DFT results

We ran r²SCAN on Ag4CuAuV2Te8 [I-4m2] (remark: doubtful) and found that its conduction-band effective mass is 3.16 m₀.

When C8H14O4 [P1] (+1% biaxial strain in the (010) plane) is calculated with r2SCAN+D3(BJ) (remark: doubtful), the conduction-band effective mass is 6.33 m₀.

We ran HSE on orthorhombic Al5Ga3N8 [C222] (uniaxial [100] strain of +1.5%) and found that its conduction-band effective mass is 0.33 m₀.

When tetragonal MgSn3O4 [I4mm] (shear strain of +2.4% between the [110] and [001] directions) is calculated with r2SCAN+D3(BJ), the conduction-band effective mass is 0.46 m₀.

We ran r²SCAN on Ge4SnSTe2Se2 [C2/m] (remark: doubtful: the gap is so narrow that the bands may be inverted) and found that its conduction-band effective mass is 0.15 m₀.

When triclinic NaSeO4 [P-1] is calculated with MVS, the conduction-band effective mass is 1.37 m₀.

We ran GGA-PBEsol on Bi2GeO5 [Cmc21] (-1.2% uniaxial strain along [010]) and found that its conduction-band effective mass is 0.47 m₀.

When 21H-SiC [P3m1] (+2% biaxial strain in the (0001) plane) is calculated with HSE, the conduction-band effective mass is 0.44 m₀. In the lab, unstrained SiC (phase not stated) shows an electron mass of 0.6 m_e.

When rhombohedral MnS [R-3m] (with the lattice vectors of MnSe) is calculated with r2SCAN+rVV10, the conduction-band effective mass is 1.26 m₀.

We ran mBEEF on monoclinic Sn3Si3N8 [C2] and found that its conduction-band effective mass is 0.26 m₀.

When C6H6BFO2 [P21/c] (+2% biaxial strain in the (010) plane) is calculated with r²SCAN (remark: doubtful), the conduction-band effective mass is 3.15 m₀.

We ran LDA on triclinic C14H4Br6N4 [P-1] (remark: doubtful) and found that its conduction-band effective mass is 4.69 m₀.

When monoclinic Ga2Se3S2 [Cm] is calculated with GGA-PBEsol (remark: doubtful), the conduction-band effective mass is 0.24 m₀.

We ran HSE on rhombohedral PtZr3S6Se2 [R-3m] and found that its conduction-band effective mass is 0.46 m₀.

When CaBi2O6 [P-31m] (+1% biaxial strain in the (10-10) plane, other dimensions held) is calculated with mBJ, the conduction-band effective mass is 0.57 m₀.

When monoclinic CuAgAsO3 [Pc] is calculated with HSE12s+SOC, the conduction-band effective mass is 1.51 m₀.

When monoclinic BaTiS4 [C2/c] (+2% equibiaxial strain in (100), other strain components zero) is calculated with GGA-PBEsol, the conduction-band effective mass is 2.52 m₀.

When C10H10FeN4O10 [P-1] (at 3 GPa) is calculated with mTASK, the conduction-band effective mass is 2.95 m₀.

When tetragonal SnHgZn2S4 [I-42m] (-1% biaxial strain parallel to (001)) is calculated with r²SCAN (remark: doubtful), the conduction-band effective mass is 0.66 m₀.

When trigonal CdS [P3m1] is calculated with HSE, the conduction-band effective mass is 0.17 m₀. As measured, CdS (phase not stated) has an electron mass of 0.21 m_e (averaged effective mass).

We ran MS0 on trigonal BaRhAsO6 [P-31c] and found that its conduction-band effective mass is 2.69 m₀.

When trigonal Cs2La2TeSe3 [P3m1] (+3% equibiaxial strain in (11-20), other strain components zero) is calculated with HSE (remark: doubtful), the conduction-band effective mass is 0.57 m₀.

We ran r2SCAN+rVV10 on Sn5Se2I6 [C2/m] (on the lattice of Pb5Se2I6) and found that its conduction-band effective mass is 0.43 m₀.

We ran PBEsol+D3 on tetragonal Cs3H2F [I4/mmm] and found that its conduction-band effective mass is 0.46 m₀.